formula & system & functional & remark & lower limit of log10 of the uptake rate on Ru(0001) over that on ZrO2 (250 °C) & lower limit of log10 of the uptake rate on Ru(0001) over that on ZrO2 (350 °C) & upper limit of log10 of the uptake rate on Ru(0001) over that on ZrO2 (250 °C) & upper limit of log10 of the uptake rate on Ru(0001) over that on ZrO2 (350 °C) \\
\hline
bare Ru(0001) versus hydroxylated monoclinic ZrO2(-111), with 4.5 bridging OH per nm² & initial uptake of bis(acetylacetonato)dicarbonylruthenium with no inhibitor, precursor at 10 Pa & transition-state theory on optB88-vdW//r2SCAN+rVV10 (no better than guessing on published processes) & r2SCAN+rVV10 missed its lab check on sticking probabilities; first steps on ideal surfaces, not a film's selectivity; the limits are for a further step that takes 1 s or no time; this approach missed its lab check on selectivity; uptake on Ru(0001) may be too high; uptake on ZrO2 may be too high & 0.0 & 2.3 & 1.9 & 4.9 \\